Simulation summary

Calculations on a neutral C-on-Si antisite (site 3 of 3) in V2Si3C5 (P3m1) (40-atom cell, from the pure elements) with DFT-LDA (remark: doubtful: it includes the strain energy of another functional's geometry) yield a formation enthalpy of 4.35 eV.
With DFT-LDA, we obtain for a neutral Se interstitial (Se_i) in zinc monoselenide (P6_422, #181) (in the zinc-rich limit, using a cell of 24 atoms) (remark: doubtful) a formation enthalpy of 2.88 eV.
With SevenNet-0 (machine-learned potential), we obtain for a neutral missing Al atom (v_Al) (11-fold site) in Al3Pt2 (P-3m1, #164) (-0.8% biaxial (0001) strain, 30-atom supercell, Al-rich conditions) a formation enthalpy of 1.65 eV.
With MACE-MPA-0+D3(BJ) (machine-learned potential), we obtain for a neutral Se interstitial (Se_i) in orthorhombic silicon(IV) selenide (+1.5% biaxial (100) strain, 36-atom supercell, Se-rich conditions) a formation enthalpy of 0.55 eV.
With GGA-PBEsol, we obtain for a neutral missing Bi atom (v_Bi) in a sheet of Bi2Sb2SeTe5 (20-atom simulation cell, with respect to the elemental phases) a formation enthalpy of 1.99 eV.
Calculations on neutral antisite P on the Ga sublattice (P_Ga) in AlGaP2 (Pmn2_1, #31) (in-plane strain: +1.5% biaxial, plane: (001), cell size: 32 atoms, μi = μi(pure element)) with r²SCAN (remark: doubtful: it includes the strain energy of another functional's geometry) yield a formation enthalpy of 3.09 eV.
Calculations on neutral antisite Sn on the Si sublattice (Sn_Si) (site 1 of 5) in C4Ge2Si5Sn (P1, #1) (24-atom simulation cell, with respect to the elemental phases) with GGA-PBEsol yield a formation enthalpy of 0.59 eV.
Calculations on a neutral missing Sc atom (v_Sc) in CsCl-type AgSc (in the scandium-rich limit, using a cell of 32 atoms) with MACE-MPA-0 (machine-learned potential) yield a formation enthalpy of 1.85 eV.